First-principles data

An isolated sheet of rhombohedral Sn₂BiNbO₆ in R3 (1-layer) was studied in MS2, where its calculated direct gap Eg,dir equals 2.924 eV.
The (010) surface of orthorhombic Pb₃Sn₂Se₂Te₃ in Imm2 (film thickness 6.3 Å) was studied in HSE06, where its calculated direct gap Eg,dir equals 1.078 eV.
alpha-YbH₂ was studied in HSE06 (remark: 4f levels left out), where its calculated direct gap Eg,dir equals 5.022 eV.
An isolated sheet of monoclinic Mg₂SnBr₆ in C2/m (1-layer) was studied in HSE06@PBE, where its calculated direct gap Eg,dir equals 4.034 eV.